Cd2Hg4STe5 in P3m1 | SOGGA | Hill-averaged shear modulus GH: 13.70 GPa | E_VRH: 37.29 GPa | single-crystal elastic constant C11: 66.98 GPa | single-crystal elastic constant C12: 35.11 GPa | single-crystal elastic constant C13: 30.93 GPa | single-crystal elastic constant C33: 73.33 GPa
As3 Ga4 In1 P2 in R3m, under 1 GPa | PET-OMAD-S (machine-learned potential) | wavenumber of the lowest-lying optical phonon at the Brillouin zone centre (negative if imaginary): 37.55 cm⁻¹
Mo1 Se4 Zr1 in P-6m2 | rVV10 | bulk elastic modulus: 42 GPa
SbB3N4 in P-4m2 | BLYP | mean density of states in a window of roughly ±0.2 eV centred on EF: 0.173 states/eV per atom
Mo1 O3 in P6_3, (10-10)-plane biaxial strain: -2.4% | GGA-PBEsol | wavenumber of the lowest-lying optical phonon at the Brillouin zone centre (negative if imaginary): 157.7 cm⁻¹ | average ε∞: 6.937 | orientationally averaged refractive index in the long-wavelength limit: 2.634 [lab value: unstrained Mo1 O3 (Pnma): electronic permittivity = 5 (300 K, average over directions), refractive index = 2.3]
Au1 Rb3 S1 Se1 in R3c, lattice fixed to that of K3AuSeS | GGA-PBEsol | ε(0): 6.0
Ba2 Pb1 Se4 Sr1 in P2/m, (001)-plane biaxial strain: +2.25% | r²SCAN | strain energy: 6.753 meV per atom | mean in-plane stress (negative in compression): 1.413 GPa
wurtzite BAs in P6_3mc, (10-10)-plane biaxial strain: -0.5% | GGA-PBEsol | wavenumber of the lowest-lying optical phonon at the Brillouin zone centre (negative if imaginary): 129.2 cm⁻¹ | direction-averaged lattice contribution to the thermal conductivity at 300 K: 928.3 W/m·K | κph(300 K) perpendicular to the c axis: 990.9 W/m·K | c-axis lattice thermal conductivity at 300 K: 803.0 W/m·K | orientation-averaged phonon thermal conductivity at 300 K for isotopically pure material: 1052 W/m·K [lab value: unstrained BAs (zincblende, F-43m): thermal conductivity = 1300 W/(m K) (single crystal, 298 K), thermal conductivity = 1160 W/(m K) (single crystal, 298 K, natural boron, highest of many spots, time-domain thermoreflectance), thermal conductivity = 1300 W/(m K) (single crystal, 298 K, nearly defect-free)]
Ge5S3Se2 in C2/m | GGA-PBEsol | Hill-averaged shear modulus GH: 49.56 GPa | E_VRH: 119.9 GPa | Poisson's ratio from the Hill-averaged bulk and shear moduli: 0.210 | polycrystalline longitudinal sound velocity: 5.132 km s⁻¹ | isotropic aggregate VS: 3.110 km s⁻¹ | elastic Debye temperature θD: 376.9 K
hcp Ag in P6_3/mmc | PET-OMat-S (machine-learned potential) (remark: without LO-TO splitting) | highest Γ-point phonon frequency: 158 cm⁻¹
As1 Cl6 K1 Mg1 in P312 | PET-MAD-S 1.6 (machine-learned potential) | wavenumber of the lowest-lying optical phonon at the Brillouin zone centre (negative if imaginary): 60.69 cm⁻¹
Al1 K1 Se2 in R-3m | SCAN | atomic volume: 23.7 Å³/atom